Simulation summary

Crystal & Symmetry & Method & Result \\
\hline
Cd₂SnGeP₄ & I4̄, #82 & the study of doping limits (r2SCAN, against HSE06's band edges) & depth of the n-type pinning level below the bottom of the conduction band -0.16 eV; p-type pinning level E_pin − E_VBM 0.16 eV; doping limit (lesser of n-type and p-type) -0.16 eV \\
copper indium gallium telluride (Cu₂InGaTe₄) & I4̄, #82 & the study of doping limits (r2SCAN, against HSE06's band edges) & depth of the n-type pinning level below the bottom of the conduction band 0.43 eV; p-type pinning level E_pin − E_VBM -0.30 eV; max(n-type doping limit below CBM, p-type doping limit above VBM) 0.43 eV \\
MoSeS & P-3m1 & the study of doping limits (r2SCAN+rVV10, against HSE06's band edges) & depth of the n-type pinning level below the bottom of the conduction band -1.00 eV \\
copper cadmium gallium selenide (CuCd₂GaSe₄) & I4̄, #82 & the study of doping limits (r2SCAN+rVV10, against HSE06's band edges) & depth of the n-type pinning level below the bottom of the conduction band 0.14 eV; p-type pinning level E_pin − E_VBM 0.25 eV; max(n-type doping limit below CBM, p-type doping limit above VBM) 0.25 eV \\
rock-salt SrO & Fm3̄m, #225 & the study of doping limits (r2SCAN, against HSE06's band edges) & depth of the n-type pinning level below the bottom of the conduction band -0.354 eV; p-type pinning level E_pin − E_VBM 0.19 eV \\
Ba₂GeAs₂ & P2₁/c, #14 & the study of doping limits (r2SCAN, against HSE06's band edges) & depth of the n-type pinning level below the bottom of the conduction band -0.41 eV; p-type pinning level E_pin − E_VBM -0.54 eV; doping limit (lesser of n-type and p-type) -0.54 eV \\
ordered AlSb₀.₅P₀.₅ & I4̄2d, #122 & the study of doping limits (r2SCAN, against HSE06's band edges) & depth of the n-type pinning level below the bottom of the conduction band -0.56 eV; p-type pinning level E_pin − E_VBM -0.32 eV \\
Ag₂In₂Se₃S & C2, #5 & the study of doping limits (r2SCAN+rVV10, against HSE06's band edges) & depth of the n-type pinning level below the bottom of the conduction band -0.11 eV; p-type pinning level E_pin − E_VBM 0.09 eV \\
Ba2BiInSe5 & Cmc21 & the study of doping limits (r2SCAN, against HSE06's band edges) & depth of the n-type pinning level below the bottom of the conduction band 0.09 eV \\
gamma-MnP₄ & - & the study of doping limits (r2SCAN, against HSE06's band edges) & depth of the n-type pinning level below the bottom of the conduction band -0.32 eV; p-type pinning level E_pin − E_VBM -0.48 eV; doping limit (lesser of n-type and p-type) -0.48 eV \\
bismuth indium telluride (Bi₃InTe₆) & R3m, #160 & the study of doping limits (r2SCAN+rVV10, against HSE06's band edges) & depth of the n-type pinning level below the bottom of the conduction band -0.17 eV \\
strontium samarium gallium oxide (SrSmGa₃O₇) & Cmm2, #35 & the study of doping limits (r2SCAN, against HSE06's band edges) & depth of the n-type pinning level below the bottom of the conduction band 1.33 eV \\